Calculated properties

crystal; space group; theory; remark; hole eff. mass (directional harmonic avg.) [mₑ]
BaSr2Bi2; P-3m1; PBEsol+D3; doubtful: it relaxed to a cell whose proportions differ from the given one's by over 8%; 0.199